RbAgZnCl4 (P2_1/m, No. 11) | r2SCAN+rVV10 | main component V_zz of the EFG tensor at Zn 2.09 ×10²¹ V/m² | electric field gradient asymmetry η at the zinc nucleus 0.84 | magnitude of the Zn quadrupole coupling constant 6.16 MHz | highest NQR transition frequency for Zn 1.67 MHz
NiReF6 (R-3, No. 148) | r2SCAN+U shifted to the HSE06 gap | refractive index at 589 nm (E ⊥ c) 1.64 | refractive index along the c axis at 589 nm 1.66
Th2(BO4)(PO4) (P2_1/c, No. 14) | r²SCAN | pressure coefficient of the band gap dE_g/dP 30.8 meV/GPa | calculated volume deformation potential of the band gap a_V -4.36 eV | calculated dE_g^dir/d ln V -4.45 eV | bulk modulus B 142 GPa
Ba6AsS4 (Cmcm, No. 63) | r2SCAN+rVV10 | main component V_zz of the EFG tensor at As -8.61 ×10²¹ V/m² | electric field gradient asymmetry η at the arsenic nucleus 0.63 | magnitude of the As quadrupole coupling constant 64.7 MHz | highest NQR transition frequency for As 34.4 MHz